Computed values

r2SCAN + spin-orbit coupling predicts that CsSc3(SeO3)2F6 in P-3m1 has a VB spin splitting of 0.00 meV, a spin-splitting parameter α of the valence band of 0.00 eV Å, a spin splitting Δ_CB of 0.00 meV and a spin-splitting coefficient α_CB of 0.00 eV Å.
r2SCAN + spin-orbit coupling predicts that ZrNa₂GeS₅ in Cmc2₁ has a VB spin splitting of 0.00 meV and a spin splitting Δ_CB of 0.00 meV.
r2SCAN + spin-orbit coupling predicts that KLi6SbO6 in R-3m has a VB spin splitting of 0.00 meV, a spin-splitting parameter α of the valence band of 0.00 eV Å, a spin splitting Δ_CB of 0.00 meV and a spin-splitting coefficient α_CB of 0.00 eV Å.
r2SCAN + spin-orbit coupling predicts that Cu₂TlRbI₄ in I222 has a VB spin splitting of 130 meV, a spin splitting Δ_CB of 260 meV and a spin-splitting coefficient α_CB of 1.3 eV Å.
r2SCAN + spin-orbit coupling gives MoZnMg₂N₄ in I4̄2m a VB spin splitting of 12 meV, a spin splitting Δ_CB of 0.00 meV and a spin-splitting coefficient α_CB of 0.09 eV Å.
r2SCAN + spin-orbit coupling predicts that C₁₂H₁₆O₆ in P1̄ has a VB spin splitting of 0.00 meV, a spin-splitting parameter α of the valence band of 0.00 eV Å, a spin splitting Δ_CB of 0.00 meV and a spin-splitting coefficient α_CB of 0.00 eV Å.
r2SCAN + spin-orbit coupling predicts that CeTl₃F₇ in Cm has a VB spin splitting of 0.00 meV and a spin splitting Δ_CB of 12 meV.
r2SCAN + spin-orbit coupling gives CuP4N7 in Pmn21 a VB spin splitting of 0.00 meV and a spin splitting Δ_CB of 4 meV.
r2SCAN + spin-orbit coupling gives RbAs₄O₆I in P6/mmm a VB spin splitting of 0.00 meV, a spin-splitting parameter α of the valence band of 0.00 eV Å, a spin splitting Δ_CB of 0.00 meV and a spin-splitting coefficient α_CB of 0.00 eV Å.
r2SCAN + spin-orbit coupling predicts that Cs2Li4BiSb in Pmm2 has a VB spin splitting of 0.00 meV, a spin-splitting parameter α of the valence band of 0.12 eV Å, a spin splitting Δ_CB of 0.00 meV and a spin-splitting coefficient α_CB of 0.15 eV Å.
r2SCAN + spin-orbit coupling predicts that C₁₀H₁₃N₃O₃ in P2₁ has a VB spin splitting of 0.00 meV and a spin splitting Δ_CB of 0.00 meV.
r2SCAN + spin-orbit coupling gives La₆Ge₃Se₁₄ in P3 a VB spin splitting of 4 meV and a spin splitting Δ_CB of 6 meV.
r2SCAN + spin-orbit coupling gives CaMgGe in Pnma a VB spin splitting of 0.00 meV, a spin-splitting parameter α of the valence band of 0.00 eV Å, a spin splitting Δ_CB of 0.00 meV and a spin-splitting coefficient α_CB of 0.00 eV Å.
r2SCAN + spin-orbit coupling predicts that InSbS in C2/m has a VB spin splitting of 0.00 meV, a spin-splitting parameter α of the valence band of 0.00 eV Å, a spin splitting Δ_CB of 0.00 meV and a spin-splitting coefficient α_CB of 0.00 eV Å.
r2SCAN + spin-orbit coupling gives SrMoO4 in Cmcm a VB spin splitting of 0.00 meV, a spin-splitting parameter α of the valence band of 0.00 eV Å, a spin splitting Δ_CB of 0.00 meV and a spin-splitting coefficient α_CB of 0.00 eV Å.
r2SCAN + spin-orbit coupling gives C13H13OP in Pc a VB spin splitting of 1 meV and a spin splitting Δ_CB of 0.00 meV.